Task: estimate the r²SCAN+rVV10 result for Pnma BaI2(001) on R-3c Ga2O3(10-11).
Answer: work per unit area to separate the interface into two free surfaces 0.67 J m⁻², minimum interfacial distance 2.75 Å and dipole potential step across the interface -0.44 eV

Task: estimate the r²SCAN+rVV10 result for a Rh(111)/BeO(0001)A stack (remark: this method failed a lab check: work of separation).
Answer: work per unit area to separate the interface into two free surfaces 1.39 J m⁻²